First-principles data

1. Sr24VW7O48 (P-1): r²SCANh (remark: the magnetic order is undecided) magnetization M 0.01 μB per atom